cubic pyrochlore Ca$_{2}$O$_{7}$Ta$_{2}$, Gd on the Ca site, 1 in 8 by r2SCAN meta-GGA (remark: doubtful) => total spin magnetic moment of the cell 6.222 μ_B, maximum spin magnetic moment on a single atom 6.891 μ_B
cubic AuCo$_{4}$Zr (F$\bar{4}$3m, no. 216), Al on the Co site, 1 in 16 by HSE06 hybrid DFT (remark: doubtful) => total spin magnetic moment of the cell 25.97 μ_B
monoclinic Al$_{4}$GaIn$_{2}$P$_{7}$ (Cm, no. 8), neutral In vacancy (site 1 of 2), 28-atom cell by DFT-LDA (remark: doubtful) => total spin magnetic moment of the cell 0.959 μ_B
B4 MgSe, Ge on the Se site, 1 in 24 by DFT (PBEsol) => total spin magnetic moment of the cell 2 μ_B, maximum spin magnetic moment on a single atom 0.668 μ_B
delafossite LaCuO2 (R-3m), Cd substituting for Cu, 25% Cd by r2SCAN meta-GGA => total spin magnetic moment of the cell 1 μ_B, maximum spin magnetic moment on a single atom 0.144 μ_B
BaO6Cl2 (Fdd2), F substituting for O (site 2 of 3), 1 in 24 by DFT (PBEsol) => total spin magnetic moment of the cell 1 μ_B, maximum spin magnetic moment on a single atom 0.217 μ_B
monoclinic Br$_{6}$FeZr (C2/m, no. 12), Te on the Br site (site 2 of 2), 1 in 24 by rVV10 => total spin magnetic moment of the cell 1 μ_B
monoclinic CN$_{4}$Si$_{2}$ (Pc, no. 7), Li on the Si site, 1 in 8 by r2SCAN meta-GGA => total spin magnetic moment of the cell 3 μ_B, maximum spin magnetic moment on a single atom 0.528 μ_B
monoclinic Ba$_{2}$MnO$_{3}$ (C2/c, no. 15), N on the O site (site 2 of 4), 1 in 12 by r2SCAN+rVV10 (remark: not the ground state) => total spin magnetic moment of the cell 19 μ_B, maximum spin magnetic moment on a single atom 3.980 μ_B
orthorhombic Cu$_{2}$MnS$_{4}$Zr (Fmm2, no. 42), Cd on the Cu site, 1 in 8 by MS0 => total spin magnetic moment of the cell 1.002 μ_B, maximum spin magnetic moment on a single atom 4.230 μ_B
tetragonal Cl$_{5}$Cs$_{2}$Sc (P4/mmm, no. 123), Zr on the Sc site, 1 in 4 by vdW-DF2 => total spin magnetic moment of the cell 1 μ_B, maximum spin magnetic moment on a single atom 0.607 μ_B
tetragonal BaCu$_{2}$O$_{2}$ (I4$_{1}$/amd, no. 141), Hg on the Cu site, 1 in 12 by AM05 => total spin magnetic moment of the cell 0.989 μ_B, maximum spin magnetic moment on a single atom 0.217 μ_B
orthorhombic Pb$_{3}$S$_{4}$Sn (Amm2, no. 38), As on the S site (next to 3 Pb and 2 Sn), 1 in 12 by HSE06 hybrid DFT (remark: doubtful) => total spin magnetic moment of the cell 0.250 μ_B, maximum spin magnetic moment on a single atom 0.040 μ_B
rhombohedral AsGa$_{2}$In$_{2}$P$_{3}$ (R3m, no. 160), neutral H interstitial, 48-atom cell by SOGGA (remark: doubtful: the moment doesn't fit the electron count, so bands are partly filled on this k-mesh) => total spin magnetic moment of the cell 0.500 μ_B, maximum spin magnetic moment on a single atom 0.076 μ_B
ZnTe (F-43m), Ta substituting for Zn, 1 in 16 by r2SCAN meta-GGA (remark: doubtful: the moment doesn't fit the electron count, so bands are partly filled on this k-mesh) => total spin magnetic moment of the cell 2.851 μ_B, maximum spin magnetic moment on a single atom 1.580 μ_B
rhombohedral Bi$_{6}$O$_{12}$Te (R$\bar{3}$, no. 148), P on the O site (next to 1 Te), 1 in 24 by r2SCAN meta-GGA => total spin magnetic moment of the cell 1 μ_B, maximum spin magnetic moment on a single atom 0.475 μ_B